Simulation summary

[r2SCAN on HSE06 geometries] carbon (Fd-3m), native carbon interstitial (C_i), charge -1, spin 1/2, about C2v symmetry, nucleus: C with 4 C at 1.56 to 1.58 Å, 2.56 Å from the atom with the most spin, mean of 2 alike (remark: in a test radical the isotropic part was over 25% off the all-electron value): isotropic HFCC for ¹³C = 10.5 MHz, ¹³C anisotropic hyperfine parameter b (A∥ = a + 2b) = 0.87 MHz
[DD-PBE0 on HSE06 geometries] 4H-silicon carbide, oxygen at an interstitial site complexed with nitrogen at an interstitial site (O_i–N_i), 4H polytype, charge +2, spin 1/2, about Cs symmetry, nucleus: C with 1 N at 1.39 Å and 3 Si at 1.85 to 1.97 Å, 1.39 Å from the atom with the most spin: isotropic HFCC for ¹³C = -9.61 MHz, ¹³C anisotropic hyperfine parameter b (A∥ = a + 2b) = 11.3 MHz, net spin within the atom's Voronoi cell = 0.108 electrons
[r2SCAN on HSE06 geometries] monoclinic hafnium oxide (P2_1/c), carbon-on-oxygen substitution (C_O), charge +1, spin 1/2, on the O site with 3 Hf at a mean 2.08 Å, about C1 symmetry, nucleus: C with 1 O at 1.46 Å and 2 Hf at 2.14 to 2.20 Å, part of the defect and with the most spin (remark: in a test radical the isotropic part was over 25% off the all-electron value): isotropic HFCC for ¹³C = 160 MHz, ¹³C anisotropic hyperfine parameter b (A∥ = a + 2b) = 66.5 MHz
[DD-PBE0 on HSE06 geometries] α-quartz SiO2 (P3221), C on O's site, charge 0, spin 1, about C1 symmetry, nucleus: C with 2 Si at 1.79 Å, part of the defect and with the most spin: isotropic HFCC for ¹³C = 109 MHz, ¹³C anisotropic hyperfine parameter b (A∥ = a + 2b) = -36.9 MHz, net spin within the atom's Voronoi cell = 1.725 electrons